Computed values

Crystal, Case, Method, Remark, Bias VTE on the top electrode for degenerate ±P states (linear approximation) [V]
MFM capacitor of tetragonal (P4mm) KNbO3 (001) with its Ru-terminated RuAl(001) top and bottom electrodes shorted, "16 cation planes thick, ending in NbO2 below and KO above, CsCl-type RuAl strained to fit the film, abrupt single-domain model", r²SCAN+rVV10, "not checked against measurements; the electrode is strained by up to 5.8%; carriers spilled into the film in r2SCAN+rVV10, so barriers and fields reflect a pinned band edge, not the interface", -0.14